Cs2Zn2AsP (C2/m) by optB88-vdW => hole mass (harmonic mean over directions) 0.107 m_e
Na2SCl4IBr (I4) by GGA-PBEsol (remark: doubtful) => hole mass (harmonic mean over directions) 0.453 m_e
NbOCl2Br (C2/m) by r2SCAN meta-GGA (remark: doubtful) => hole mass (harmonic mean over directions) 3.227 m_e
PbCdSe2 (R3m) by GGA-PBEsol => hole mass (harmonic mean over directions) 0.635 m_e
MgBe3S2Te2 (Amm2) by GGA-PBEsol => hole mass (harmonic mean over directions) 0.419 m_e, shear modulus (Hill average) 31.36 GPa, Young's modulus (Hill average) 80.06 GPa, Poisson's ratio (Hill average) 0.276, longitudinal speed of sound in a polycrystal 5.128 km/s
K3AuSeS (R3c) by r2SCAN+D3(BJ)-ATM => hole mass (harmonic mean over directions) 2.814 m_e
Al4GaN3O3 (Pmm2) by GGA-PBEsol (remark: doubtful) => hole mass (harmonic mean over directions) 2.381 m_e
CaPbCl4 (P4/mmm) by r2SCAN meta-GGA => hole mass (harmonic mean over directions) 1.199 m_e